| Crystal | Symmetry | Case | Theory | Cell volume per atom [Å³ per atom] |
|---|---|---|---|---|
| LiTaPd2 | C2/m | non-spin-polarized | r2SCAN | 15.4 |
| Ni6Al7 | R-3m | - | r2SCAN | 12.4 |
| Th2RuSi3 | Fmmm | - | r2SCAN | 20.6 |
| Li3Cr2O5 | P-1 | - | r²SCAN+U | 8.4 |
| Pm2O3 | R-3c | - | r2SCAN | 16.2 |
| SrBe(CN2)2 | I4/mcm | - | r2SCAN | 12.3 |
| Li5Tm3Mg2N6 | C2/m | - | r2SCAN | 10.9 |
| ordered Rb0.25K0.75Cl | Pm-3m | - | HSE06 | 33.3 |
| MnCo2N | C2 | - | r2SCAN | 10.2 |
| Ti2VSnB4 | P-6m2 | - | r2SCAN | 10.8 |
| Tl2Cu2SnSe4 | P42/mcm | - | r²SCAN+rVV10 | 24.7 |
| Ca2MoCl6 | Pmma | - | r²SCAN+U+rVV10 | 25.7 |
| Bi2OSe2 | P4/nmm | - | vdW-DF-cx | 23.8 |
| Li3MgTaO5 | P-1 | - | r2SCAN | 9.3 |
| W2ReB2 | P4/mnc | - | r2SCAN | 11.3 |
| Si2O3F2 | Fdd2 | - | PBE | 16.9 |